{"compound": "hydroxylated α-quartz SiO2(10-10) with 7.6 vicinal Si–OH per nm²", "system": "band of the O-H stretch of weakly hydrogen-bonded OH bonded to Si (one mode per cell) at the reacting site before the step O-H* + SiMe3(NMe2) → O-SiMe3* + HNMe2, 1.3 nm² cell", "method": "r2SCAN+rVV10", "remark": "such values missed their lab check in r2SCAN+rVV10", "harmonic vibrational wavenumber ν̃ [cm-1]": 3634, "harmonic frequency of the deuterated isotopologue (D replacing H) [cm-1]": 2648}
{"compound": "hexagonal gallium nitride", "system": "nearest-neighbor Ca_Ga–F_i pair, charge -2, Cs symmetry, local vibrational mode: the 3rd highest of 8 found about its light atoms, mostly of atoms other than the defect's F", "method": "r2SCAN", "remark": "further local modes may be missing", "ω_harm [cm-1]": 788}
{"compound": "bare Mo(110)", "system": "band of the in-plane vibration of H bonded to three Mo (the lower in wavenumber of 2 such; one mode per cell) at the reacting site after the step NMe2* → MeN=CH2* + H* (earlier: NMe2 is adsorbed alone), 1.1 nm² cell", "method": "r2SCAN+rVV10", "remark": "such values missed their lab check in r2SCAN+rVV10; the product may have lower forms", "harmonic vibrational wavenumber ν̃ [cm-1]": 742, "harmonic frequency of the deuterated isotopologue (D replacing H) [cm-1]": 525}
{"compound": "pristine Ru(0001)", "system": "band of the Si-F stretch of F bonded to Si (mixed with the Si-F stretch of F bonded to Ru and Si; the lower in wavenumber of 2 such; one mode per cell) at the reacting site before the step F* + SiF3* → SiF4 (earlier: SiF4 dissociates at its bond to F), 1.0 nm² cell", "method": "r2SCAN+rVV10", "remark": "such values missed their lab check in r2SCAN+rVV10", "harmonic vibrational wavenumber ν̃ [cm-1]": 762}
{"compound": "hydroxylated α-Al2O3(0001) surface with 15.3 bridging OH groups per nm²", "system": "band of the O-H stretch of weakly hydrogen-bonded OH bonded to two Al (the higher in wavenumber of 2 such; one mode per cell) at the reacting site before the step O-SiMe3* + TiCl4 → O-TiCl3* + SiMe3Cl (earlier: SiMe3(NMe2) binds at O-H and loses NMe2 as HNMe2), 1.4 nm² cell", "method": "r2SCAN+rVV10", "remark": "such values missed their lab check in r2SCAN+rVV10", "harmonic vibrational wavenumber ν̃ [cm-1]": 3890, "harmonic frequency of the deuterated isotopologue (D replacing H) [cm-1]": 2831}
{"compound": "β-silicon nitride", "system": "nearest-neighbor C_Si–C_Si pair, charge -2, Cs symmetry, further mode above the host's phonon bands: the only one calculated, largest on an N with 2 Si as neighbours", "method": "r2SCAN", "remark": "the defect has a further local mode, which wasn't calculated", "ω_harm [cm-1]": 1278}
{"compound": "Si(111)–OH at 100% coverage of the Si atop sites", "system": "band of the O-H stretch of OH bonded to Si (5 modes per cell) at the reacting site before the step O-H* + MoO2Cl2 → O-MoO2Cl* + HCl, 1.2 nm² cell", "method": "rev-vdW-DF2", "remark": "an idealized termination", "intensity-weighted band center in the harmonic approximation [cm-1]": 3633}
{"compound": "4H-silicon carbide", "space_group": "P63mc", "system": "Si-on-C antisite adjacent to Si-site vanadium, 4H polytype, charge +3, Cs symmetry, local vibrational mode: the highest of 4, mainly a stretch of C-Si", "method": "RPBE at r2SCAN's lattice", "remark": "may lie within the host's longitudinal optical band", "ω_harm [cm-1]": 980}
{"compound": "HfO2(-111) (monoclinic, hydroxylated, terminal OH 2.3/nm², bridging OH 2.3/nm²)", "system": "band of the O-H stretch of hydrogen-bonded OH bonded to two Hf (the lower in wavenumber of 2 such; one mode per cell) at the reacting site after the step O-H* + Si(nPr)Cl3 → O-Si(nPr)Cl2* + HCl, 1.3 nm² cell", "method": "r2SCAN+rVV10", "remark": "such values missed their lab check in r2SCAN+rVV10; the product may have lower forms", "harmonic vibrational wavenumber ν̃ [cm-1]": 3266, "harmonic frequency of the deuterated isotopologue (D replacing H) [cm-1]": 2381}
{"compound": "InGaZnO4 (amorphous, surface OH: 6.9 nm⁻²)", "system": "band of the skeletal bend at OH bonded to Ga and In (mixed with the skeletal bend at C bonded to three C and N; In-O stretch of OH bonded to Ga and In; one mode per cell) at the reacting site before the step O-SiH2(NHtBu)* + H2O → O-SiH2(OH)* + tBuNH2 (earlier: SiH2(NHtBu)2 binds at O-H and loses NHtBu as tBuNH2), 1.2 nm² cell", "method": "r2SCAN+rVV10", "remark": "such values missed their lab check in r2SCAN+rVV10; one small patch, and a learned potential made the glass; less sure, as it couples to atoms that were held", "harmonic vibrational wavenumber ν̃ [cm-1]": 365, "harmonic frequency of the deuterated isotopologue (D replacing H) [cm-1]": 317}